DFT results

According to r2SCAN meta-GGA, the (0001) surface of SrSnS2 (space group R-3m) has a surface formation energy of 0.11 J/m2.
At the r2SCAN meta-GGA level, the (101) face of Ba4 N4 Ti1 (space group No. 2) shows a surface formation energy of 0.37 J/m2.
According to r2SCAN meta-GGA, the (111) face of Ir2 Si1 (space group No. 129) has a surface formation energy of 1.57 J/m2.
At the r2SCAN meta-GGA level, the (103̄) face of Cd1 Ge1 In3 N5 (space group No. 4) shows a surface formation energy of 1.47 J/m2.
At the r2SCAN meta-GGA level, the (112̄0) face of Cs1 H3 O4 Ti1 (space group No. 166) shows a surface formation energy of 0.27 J/m2.
According to r2SCAN meta-GGA, the (011̄2) face of Al2 Ni2 Si1 (space group No. 164) (nonmagnetic calculation) has a surface formation energy of 1.65 J/m2.
According to r2SCAN meta-GGA, the (101) face of La3 O1 Si2 (space group No. 15) has a surface formation energy of 0.82 J/m2.
At the r2SCAN meta-GGA level, the (0001) face of hexagonal Ni₂In (space group No. 194) (nonmagnetic calculation) shows a surface formation energy of 1.17 J/m2.
At the r²SCAN+rVV10 level, the (112̄3) face of As1 P3 Pt2 (space group No. 148) (remark: may be polar) shows a surface formation energy of 2.03 J/m2.
At the r2SCAN meta-GGA level, the (110) face of Ag1 Au1 Pd1 (space group No. 44) shows a surface formation energy of 1.08 J/m2.
According to r2SCAN meta-GGA, the (110) surface of Pt7Al (space group Fm-3m) has a surface formation energy of 1.90 J/m2.
According to r2SCAN meta-GGA, the (001) face of Ge5 N18 Ti10 (space group No. 8) has a surface formation energy of 0.07 J/m2.
According to r2SCAN meta-GGA, the (131) face of Ge1 Hf3 Si5 (space group No. 22) has a surface formation energy of 1.56 J/m2.
According to r2SCAN meta-GGA, the (010) face of Al1 Na1 Se2 (space group No. 9) has a surface formation energy of 0.61 J/m2.
According to DFT (PBEsol), the (0001) face of Cs1 Te3 Th2 (space group No. 164) has a surface formation energy of 0.32 J/m2.
According to r²SCAN+D4, the (0001) face of erbium(II) chloride (ErCl₂) (space group No. 160) has a surface formation energy of 0.08 J/m2.
At the r2SCAN meta-GGA level, the (100) surface of HfNi3 (space group I4/mmm) (no spin) shows a surface formation energy of 2.56 J/m2.
At the r2SCAN meta-GGA level, the (331̄) face of Mg2 S3 Zn1 (space group No. 9) shows a surface formation energy of 0.63 J/m2.
At the r2SCAN meta-GGA level, the (001) face of Cs1 K1 N16 Sc8 Y1 Zr5 (space group No. 10) (alternative termination) shows a surface formation energy of 1.73 J/m2.
At the r2SCAN meta-GGA level, the (101̄0) face of Al1 In1 S3 (space group No. 169) (remark: perhaps lowered by a distortion) shows a surface formation energy of 0.66 J/m2.
According to r²SCAN+U, the (2-1-13) surface of VSiO3 (space group R-3) has a surface formation energy of 1.44 J/m2.
At the r²SCAN+rVV10 level, the (100) face of As3 Ga5 S3 (space group No. 25) shows a surface formation energy of 0.84 J/m2.
At the r2SCAN meta-GGA level, the (10-17) surface of NaSc(CO3)2 (space group R-3) shows a surface formation energy of 0.53 J/m2.
At the r2SCAN meta-GGA level, the (112) face of Cr4 Ni3 O9 (space group No. 15) shows a surface formation energy of 1.58 J/m2.